Sr2MnTeO6 (P21/c) was studied in r2SCAN, where its net magnetization equals 0.00 μB per atom. Within HSE06+D3, hexagonal CrW17Se36 (P-6m2) is found to have a cell volume per atom of 19.1 Å^3/atom. Ag8InAl7Te16 (I-4) was studied in HSEsol, where its formation energy from the elements equals -0.45 eV/atom. the (10-13) trigonal Ca5Nb4O15 surface (P-3m1) was studied in r²SCAN+rVV10 (remark: perhaps lowered by a distortion), where its surface energy per unit area equals 1.52 J/m2. Within r²SCAN+rVV10, rhombohedral LuScO2 (R-3m) is found to have a formation energy from the elements of -3.18 eV/atom. Within r2SCAN, the (10-1) monoclinic Mg6SeS5 surface (C2/m) is found to have a surface energy per unit area of 0.47 J/m2. orthorhombic Y2Ga3Si (Pmm2) was studied in r2SCAN (remark: 86% if the elements aren't told apart), where its area fraction of the dominant facet family in the Wulff shape equals 58 %. Within r2SCAN, tetragonal Fe2Ir (P4/mmm) is found to have a net magnetization of 2.34 μB per atom. monoclinic Co4RuAl (C2/m) was studied in r2SCAN, where its site magnetic moment (max.) equals 1.30 μ_B and its saturation magnetic polarisation J_s equals 0.61 T. Within r²SCAN+rVV10, hexagonal K6CdTe4 (P63mc) is found to have a bulk elastic modulus of 16 GPa. rhombohedral Mg3In2Se6 (R-3m) was studied in r²SCAN+rVV10, where its formation energy from the elements equals -1.11 eV/atom. monoclinic TaNi2Se3 (P21/m) was studied in r²SCAN+rVV10, where its layer exfoliation energy equals 22.8 meV/Å^2. Within RPBE, the (0001) surface of Y2AuZn16 (R3m) (remark: on the YZn3 side of (0001), next to Y and Zn) is found to have a RPBE energy barrier for CO dissociation from the molecularly adsorbed state of 1.16 eV, a dissociative adsorption barrier of gas-phase CO (RPBE) of 0.51 eV, a RPBE dissociative adsorption energy of CO (adjacent fragments) of -0.96 eV and a transition-state energy E_TS for dissociative adsorption of CO with the RPBE functional of 0.513 eV. Within r²SCAN+rVV10, monoclinic Ag2PbHgSe3S (Cm) is found to have a formation energy from the elements of -0.17 eV/atom. monoclinic Cu2CdSnTe3Se (Cm) was studied in HSE06, where its valence-band N_v*K* at the HSE06 level equals 0.9, its m_h* in the lightest direction (HSE06) equals 0.33 mₑ, its largest eigenvalue of the HSE06 hole effective mass tensor equals 0.86 mₑ, its minimum vertical separation between the two highest valence bands near the VBM (HSE06) equals 0.04 eV, its assured HSE06 complexity factor for holes equals 0.9 and its assured DOS mass m_d* for holes from HSE06 equals 0.44 mₑ. Within r²SCAN+rVV10, hexagonal Hf3Sn (P63/mmc) is found to have a net magnetization of 0.00 μB per atom. Within r²SCAN+rVV10, rhombohedral In3Se4 (R-3m) is found to have a density of 5.46 g/cm^3, a decomposition energy ΔE_d (compound minus competing phases) of 80 meV/atom, a cohesive energy E_c of 3.27 eV/atom and a N(E_F) of 0.43 per eV per atom. ZnZrN2 (I41/amd) was studied in r2SCAN, where its cell volume per atom equals 11.6 Å^3/atom. triclinic Mg3Al4Ir(HPO4)4(PO4)4·8H2O (P1) was studied in r2SCAN, where its density equals 2.78 g/cm^3, its decomposition energy ΔE_d (compound minus competing phases) equals 47 meV/atom and its cohesive energy E_c equals 4.83 eV/atom. Within r2SCAN, the (112) orthorhombic TiCo2B4 surface (Immm) (spin-restricted) is found to have a surface energy per unit area of 2.66 J/m2. Within HSE06, tetragonal Rb2CdSnTe4 (I-42m) is found to have a calculated minimum direct band gap of 1.88 eV and a calculated electronic band gap E_g with SOC included of 1.35 eV. the (103) ThCr2Si2-type LaPd2As2 surface was studied in r2SCAN, where its workfunction equals 3.91 eV. Within B3LYP, rhombohedral cadmium cyanamide (R-3m) is found to have a calculated bandgap energy of 3.84 eV. The (101) surface of MoMnAs2 (P21/m) was studied in r2SCAN (remark: on (101), next to Mn), where its final-state energy for H2O dissociation onto adjacent sites (r2SCAN) equals -0.59 eV.